Computed values

1. monoclinic hafnia, O-site N, 3-fold Hf-coordinated O site, mean distance 2.08 Å, total magnetic moment 0 μB for q = +3 and 1 μB for q = +2, metastable configuration for q = +2: HISS (remark: one charge is never the lowest (negative U); a lower electronic state was found; such values missed their lab check) structural relaxation energy of the q = +3 state from the atomic positions of the q = +2 state 2.30 eV, structural relaxation energy of the q = +2 state from the atomic positions of the q = +3 state 4.36 eV
2. quartz (silicon dioxide) in P3<sub>2</sub>21, Si self-interstitial, spin state with total moment 0 μB for defect charge +4 and 1 μB for defect charge +3, metastable form of the defect at charge +4: DFT (r2SCAN) (remark: a lower electronic state was found; one charge is never the lowest (negative U); an unsure charge correction; such values missed their lab check) structural relaxation energy of the q = +4 state from the atomic positions of the q = +3 state 2.80 eV, structural relaxation energy of the q = +3 state from the atomic positions of the q = +4 state 2.51 eV
3. beta-silicon nitride, Si-site Hf, μ<sub>tot</sub>(q = 0) = 0 μB, μ<sub>tot</sub>(q = -1) = 1 μB: DD-r²SCAN (remark: such values missed their lab check) structural relaxation energy of the q = 0 state from the atomic positions of the q = -1 state 1.19 eV, Huang–Rhys S of the final charge state 0 after a vertical transition at the geometry of charge state -1 28, effective phonon energy at charge 0, 0/-1 configuration coordinate 37 meV, structural relaxation energy of the q = -1 state from the atomic positions of the q = 0 state 0.93 eV, Huang–Rhys S of the final charge state -1 after a vertical transition at the geometry of charge state 0 23, effective phonon energy at charge -1, 0/-1 configuration coordinate 34 meV
4. wurtzite GaN in P63mc, Hg on Ga's site, net spin 1 μB at charge 0 and 0 μB at charge -1: DFT (r2SCAN) (remark: from an extrapolated curve; such values missed their lab check) structural relaxation energy of the q = 0 state from the atomic positions of the q = -1 state 0.24 eV, Huang–Rhys S of the final charge state 0 after a vertical transition at the geometry of charge state -1 5.4
5. InGaZnO<sub>4</sub> (IGZO) in P2/m, interstitial F atom, no cation disorder, net spin moment per supercell 1 μB in charge state 0 and 0 μB in charge state -1: DD-r²SCAN (remark: such values missed their lab check) structural relaxation energy of the q = 0 state from the atomic positions of the q = -1 state 1.19 eV, structural relaxation energy of the q = -1 state from the atomic positions of the q = 0 state 1.95 eV
6. diamond cubic silicon in Fd-3m, substitutional Ta, μ<sub>tot</sub>(q = +1) = 0 μB, μ<sub>tot</sub>(q = 0) = 1 μB: HISS (remark: such values missed their lab check) structural relaxation energy of the q = 0 state from the atomic positions of the q = +1 state 0.71 eV
7. wurtzite aluminum nitride in P6<sub>3</sub>mc, Al-site Zr, μ<sub>tot</sub>(q = +1) = 0 μB, μ<sub>tot</sub>(q = 0) = 1 μB: hybrid DFT (HSE06) (remark: such values missed their lab check) structural relaxation energy of the q = +1 state from the atomic positions of the q = 0 state 0.81 eV, Huang–Rhys S of the final charge state +1 after a vertical transition at the geometry of charge state 0 16, effective phonon energy at charge +1, +1/0 configuration coordinate 41 meV, structural relaxation energy of the q = 0 state from the atomic positions of the q = +1 state 0.76 eV, Huang–Rhys S of the final charge state 0 after a vertical transition at the geometry of charge state +1 16, effective phonon energy at charge 0, +1/0 configuration coordinate 39 meV
8. 4H-SiC in P63mc, C on Si's site next to interstitial H, on the quasi-cubic site of Si, net spin 1 μB at charge 0 and 0 μB at charge -1: DFT (r2SCAN) (remark: such values missed their lab check) structural relaxation energy of the q = 0 state from the atomic positions of the q = -1 state 0.75 eV, Huang–Rhys S of the final charge state 0 after a vertical transition at the geometry of charge state -1 4.7, effective phonon energy at charge 0, 0/-1 configuration coordinate 164 meV, structural relaxation energy of the q = -1 state from the atomic positions of the q = 0 state 0.43 eV, Huang–Rhys S of the final charge state -1 after a vertical transition at the geometry of charge state 0 2.9, effective phonon energy at charge -1, 0/-1 configuration coordinate 160 meV
9. monoclinic ZrO2 in P21/c, Os on Zr's site, net spin 1 μB at charge -1 and 0 μB at charge -2: DFT (r2SCAN) (remark: such values missed their lab check) structural relaxation energy of the q = -1 state from the atomic positions of the q = -2 state 1.00 eV, Huang–Rhys S of the final charge state -1 after a vertical transition at the geometry of charge state -2 32, effective phonon energy at charge -1, -1/-2 configuration coordinate 25 meV, structural relaxation energy of the q = -2 state from the atomic positions of the q = -1 state 0.87 eV, Huang–Rhys S of the final charge state -2 after a vertical transition at the geometry of charge state -1 32, effective phonon energy at charge -2, -1/-2 configuration coordinate 21 meV
10. beta-Ga2O3 in C2/m, Cr on Ga's site, on the Ga site with 4 O neighbours at a mean 1.84 Å, net spin 0 μB at charge +3 and 1 μB at charge +2: DFT (r2SCAN) (remark: a lower electronic state was found; one charge would lose its carrier to a band; such values missed their lab check) structural relaxation energy of the q = +3 state from the atomic positions of the q = +2 state 0.89 eV, Huang–Rhys S of the final charge state +3 after a vertical transition at the geometry of charge state +2 20, effective phonon energy at charge +3, +3/+2 configuration coordinate 37 meV, structural relaxation energy of the q = +2 state from the atomic positions of the q = +3 state 1.02 eV, Huang–Rhys S of the final charge state +2 after a vertical transition at the geometry of charge state +3 22, effective phonon energy at charge +2, +3/+2 configuration coordinate 39 meV
11. α-Al2O3 in R-3c, interstitial Co, net spin 2 μB at charge +1 and 1 μB at charge 0: DFT (r2SCAN) (remark: one charge is never the lowest (negative U); such values missed their lab check) structural relaxation energy of the q = +1 state from the atomic positions of the q = 0 state 2.65 eV, Huang–Rhys S of the final charge state +1 after a vertical transition at the geometry of charge state 0 72, effective phonon energy at charge +1, +1/0 configuration coordinate 33 meV, effective phonon energy at charge 0, +1/0 configuration coordinate 30 meV, emission linewidth at 0 K for hole capture by the 0 charge state 0.70 eV